DFT results

G0W0 from r²SCAN (with r²SCAN's spin-orbit coupling added) gives Be1 Mg1 Sb4 Sn2 in I-4 a computed least direct gap by G0W0 with spin-orbit coupling of 0.74 eV and a computed excess of the least direct gap over the band gap by G0W0 with spin-orbit coupling of 0.12 eV.
r2SCAN predicts that As1 Hf9 Re4 in P6<sub>3</sub>/mmc has a width of the hyperbolic range of photon energy of 0.00 eV, a chroma C* of 3, a lightness L* of 76.8, a redness a* of -3, a yellowness b* of -1 and a least plasma energy over polarisations of 1.75 eV.
r2SCAN predicts that Ag10 O13 Si4 in P-1 has a shear modulus of 16 GPa and a Young's modulus of 44 GPa.
r²SCAN+U predicts that SrNi2V2O8 in I41cd has a bulk modulus of 99 GPa.
r2SCAN predicts that the (0001) surface of SrGeTeO6 in P312 has a surface energy of 1.05 J/m².
Meep, on r²SCAN+rVV10 with the gap of HSE06 predicts that Ag1 O6 Ta1 W1 in Ima2 has an efficiency of a flat lens's zone at 633 nm of 33.9 %.
r2SCAN gives Sb1 Sc4 Te4 in C2/m a density of 5.35 g/cm³, an energy above competing phases of 8 meV/atom, a cohesive energy of 4.45 eV/atom and a states at Fermi level of 0.31 per eV per atom.
vdW-DF-cx predicts that Ca2 O3 Sc1 in P-3m1 has a computed band gap of 0.00 eV.
PBEsol predicts that B2 Ir3 Nd1 in P6/mmm has a bulk modulus of 251 GPa.
HSE06 predicts that K1 N1 O3 Si2 in P6<sub>3</sub>22 has a lattice thermal conductivity in its best direction at 300 K by the Boltzmann equation in HSE06 of 6.41 W/(m K).
spin-polarised G0W0 from r²SCAN+U (with r²SCAN+U's spin-orbit coupling added) gives lithium chromate(V) in Pmn2<sub>1</sub> (start: r²SCAN+U) a margin from the conduction edge up to the lowest empty d level by G0W0 from r2SCAN+U with spin-orbit coupling of 0.00 eV.
r²SCAN+rVV10 gives SiSe in Pnma a bulk modulus of 30 GPa.
r2SCAN predicts that Mg1 Nd6 S8 in Fm-3m has a phonon-limited resistivity at 300 K along the best direction in r2SCAN of 24.98 μΩ cm.
r2SCAN gives Au3 Mg2 Sc1 in P-3m1 a density of 10.45 g/cm³, an energy above competing phases of 8 meV/atom, a cohesive energy of 3.67 eV/atom and a states at Fermi level of 0.42 per eV per atom.
r2SCAN gives In4 Mg1 Pd2 in P4/mmm a density of 8.16 g/cm³, an energy above competing phases of 64 meV/atom, a cohesive energy of 3.18 eV/atom and a states at Fermi level of 0.30 per eV per atom.
r2SCAN gives MgP2 in Pna21 a shear modulus of 25 GPa and a Young's modulus of 65 GPa.
r²SCANh gives Ba2 Li3 N4 Nb1 in C2/c (remark: without LO-TO splitting) a highest zone-center phonon frequency of 826 cm⁻¹.
r2SCAN gives Ga3 Ru1 Zr2(10-1) in Pm a surface energy of 1.61 J/m².
r2SCAN gives Mn3 O8 Sr2 in C2/m a formation energy of -2.47 eV per atom.
ensemble Monte Carlo (on r²SCAN's valleys corrected by HSE06) predicts that Ca2 P2 Sr1 in P-3m1 has an electron mobility along the field by Monte Carlo at 600 K of 12 cm²/(V s), a mean energy of electrons at 100 kV/cm and 600 K of 0.090 eV, a mean velocity of electrons over their first 50 nm at 100 kV/cm and 600 K of 0.12 10⁷ cm/s and a drift velocity of electrons at 100 kV/cm and 600 K of 0.12 10⁷ cm/s.
r2SCAN gives Bi1 O3 Zn1 in R3 a net magnetic moment of 0.00 μB per atom.
r2SCAN gives K2PtO2 in Immm a lattice thermal conductivity along a at 300 K by the Boltzmann equation in r2SCAN of 31.68 W/(m K), a lattice thermal conductivity along b at 300 K by the Boltzmann equation in r2SCAN of 4.35 W/(m K), a lattice thermal conductivity along c at 300 K by the Boltzmann equation in r2SCAN of 3.86 W/(m K), a free path beyond which half of the heat is carried at 300 K by the Boltzmann equation in r2SCAN of 38.0 nm, a mean lattice thermal conductivity with one isotope of each element at 300 K by the Boltzmann equation in r2SCAN of 13.40 W/(m K) and a share of the heat-carrying phonons' scattering that is by four-phonon collisions at 300 K by the Boltzmann equation in r2SCAN of 12.9 %.
r²SCAN+rVV10 gives Cl5 Cu1 K2(100) in I4mm a surface energy of 0.26 J/m².
r²SCAN+rVV10 predicts that dichromium pentafluoride in C2/c has a bulk modulus of 54 GPa.
r2SCAN predicts that Ca1 O6 Si1 Te1(0001) in P312 has an ionization potential of 4.79 eV.
r²SCAN+U predicts that Cr1 Mn2 O6 Sb1 in R3 has a density of 5.55 g/cm³ and an energy above competing phases of -2 meV/atom.
r²SCAN+rVV10 gives Cd2 Mg2 Se1 Te3 in C2 a formation energy of -0.84 eV per atom.
r2SCAN predicts that niobium mononitride(11-21) in P-62m has a surface energy of 2.72 J/m².
PBEsol predicts that C49 hafnium disilicide(010) has a surface energy of 1.90 J/m².
r2SCAN gives Ag3 Al1(10-10) in P6<sub>3</sub>/mmc a surface energy of 0.90 J/m².
Boltzmann equation in r²SCAN predicts that lithium hexatitanate in C2/m has a share of the lattice thermal conductivity that is tunnelling between modes at 300 K by the Boltzmann equation in r2SCAN of 15.56 %, a ratio of the best direction's lattice thermal conductivity to the worst's at 300 K by the Boltzmann equation in r2SCAN of 1.90, a lattice thermal conductivity in its worst direction at 300 K by the Boltzmann equation in r2SCAN of 3.32 W/(m K), a mean width of the phonons, as a share of their frequency, in r2SCAN at 300 K of 3.5 % and a mean lattice thermal conductivity in r2SCAN at 300 K of 5.13 W/(m K).
strained cells' levels (r²SCAN, without spin-orbit coupling) gives Ag2 Cd1 Ge1 Te4 in I-4 a holes' deformation potential of 2.7 eV.